an interstitial O2 molecule in amorphous InGaZnO4 (cooled at 270 K/ps), at a site beside a void where it rests at charge 0 as a triplet O2 molecule, with O bonded to no metal, and O bonded to no metal / DD-PBE0 (remark: a learned potential made the glass; not checked against measurements, and a related check on crystals missed; one site in one model) / (0/-2) thermodynamic transition level below the conduction band edge: 1.05 eV / (0/-1) thermodynamic transition level below the conduction band edge: 1.42 eV / (-1/-2) thermodynamic transition level below the conduction band edge: 0.67 eV
SiOCH, modeled as methylated amorphous SiO₂ with 2.8 Si-CH₃ and 1.4 OH per nm², reaction benzaldehyde → C7H6O(CH3)* (in which the surface's Si-C bond parts, with what it took from the surface in brackets), 1.45 nm² periodic slab model / r²SCAN+rVV10 (remark: one patch of a glass that a learned potential made; the slab may have a lower form) / O-Si distance of the bond formed in the reaction, in the product geometry: 1.60 Å / length of the new C-C bond in the product: 1.52 Å
Si(100)-(2×1), with one H on each dimer atom, etch step H2O2(g) → H2O (near the surface, with no covalent bond to it) + O (on the site's own Si and its neighbour Si), with the surface's Si-Si parted (the first reaction of H2O2 near the Si-Si back bond of (*O)(*Si)(*SiH)SiH; O inserted in one of its back bonds), 1.18 nm² cell / transition-state theory on HSE06-D3(BJ)//r²SCAN+rVV10 (remark: r2SCAN+rVV10 missed its lab check on barriers; another bond may react more easily) / log10 of the rate per empty site in s⁻¹ for gas-phase reactant at 1 Torr crossing the barrier at 25 °C: -8.2 / log10 of the rate per empty site in s⁻¹ for gas-phase reactant at 1 Torr crossing the barrier at 250 °C: -3.7 / log10 of the rate per empty site in s⁻¹ for gas-phase reactant at 1 Torr crossing the barrier at 600 °C: -1.1 / log10 of the kinetic constant in s⁻¹ for the adsorbed molecule passing over the barrier at 25 °C: -2.1 / log10 of the kinetic constant in s⁻¹ for the adsorbed molecule passing over the barrier at 250 °C: 4.1 / log10 of the kinetic constant in s⁻¹ for the adsorbed molecule passing over the barrier at 600 °C: 7.4
gas-phase dissociative ionization e⁻ + SiMe3(NC4H8) → SiMe3⁺ + NC4H8 + 2 e⁻, ligand: pyrrolidino / PBE0-D3(BJ)//ωB97X-D3(BJ) (remark: not checked against measurements) / thermodynamic threshold energy at 0 K: 10.05 eV
the transition state of the gas-phase reaction Ru(EtCp)2 + SiH(NH2)3 → RuH(EtCp) + Si(NH2)3(cyclo[C(CH2CH3)CHCHCHCH]), singlet path; second reactant: a molecular model of a hydride on nitride; surface modeled: silicon nitride / ωB97X-D3(BJ) (remark: another of the model's groups binds in the highest saddle, which may lie too low) / distance between the Ru and C atoms of the bond being broken: 2.31 Å / Ru-C Mayer bond order (breaking bond): 0.73 / distance between the Si and H atoms of the bond being broken: 1.66 Å / Si-H Mayer bond order (breaking bond): 0.51 / forming Ru–H bond length: 1.71 Å / MBO of the forming Ru–H bond: 0.42
elementary step CH₃C(CH₃)NH₂* + * → CH₃C(CH₃)NH* + H* on Rh(111) / rev-vdW-DF2 / N–H distance in the transition state, breaking bond: 1.43 Å / imaginary frequency of the transition state (magnitude, rigid slab): 1156 cm-1 / q_Bader(ads) at the TS: -0.11 e / ZPE correction to the forward barrier: -0.20 eV
amorphous phase of In-Ga-Zn-O with 5:1:6 cation stoichiometry, O atom (bonded to 1 In, 1 Ga and 1 Zn at 1.83 to 2.04 Å), defect-free, melt-quenched sample 1 / r²SCAN with semicore states (remark: such values missed their lab check; a learned potential made the glass) / ¹⁷O quadrupole coupling constant (C_Q): 5.39 MHz
substrate-free HfO₂ film with a thickness of 6 cation layers, cut parallel to the (100) plane of the polar Pca21 crystal, polar axis ∥ c, double-sided H₂O adsorption at 2 per 25 Å² per face / r²SCAN+rVV10 (remark: this method missed its lab check) / surface energy σ (mean of both faces, relative to the crystal and free H2O at 0 K): -0.1 J/m² / integral adsorption energy per H₂O, starting from the uncovered film (negative for exothermic uptake): -1.606 eV
the reaction Ir(CO)2* → Ir(CO)* + CO* on Ir(211) / RPBE//rev-vdW-DF2 / reaction barrier measured from the adsorbed reactant: 0.05 eV
C₂H₂/α-Al₂O₃(0001) adsorption system, fluorinated surface with 15.3 bridging fluorine atoms/nm², molecular adsorption, coverage 0.73 nm⁻² / rev-vdW-DF2//r²SCAN+rVV10 (remark: not checked against measurements) / Ead (negative values indicate attraction to the surface): -0.13 eV
clean Ru(0001) surface, pinacolborane adsorbed, 1.01 nm² periodic slab model / transition-state theory on optB88-vdW//r²SCAN+rVV10 (remark: not checked against measurements) / Arrhenius Ea for molecular desorption at 250 °C: 0.55 eV / 150 °C rate constant for desorption as the intact molecule, as log10(k/s⁻¹): 9.4 / 250 °C rate constant for desorption as the intact molecule, as log10(k/s⁻¹): 10.7 / 350 °C rate constant for desorption as the intact molecule, as log10(k/s⁻¹): 11.5 / 450 °C rate constant for desorption as the intact molecule, as log10(k/s⁻¹): 12.1
amorphous In-Ga-Zn oxide (In:Ga:Zn = 3:2:1), O atom (neighbours Ga at 1.83 Å (which has 4 O), In at 2.07 Å (5 O), In at 2.17 Å (6 O)), defect-free, quenched sample 1 / HSE06 ΔSCF on r²SCAN geometries (remark: not checked against measurements; a learned potential made the glass) / EB(O 1s) − ⟨EB(O 1s, defect-free film)⟩: 0.23 eV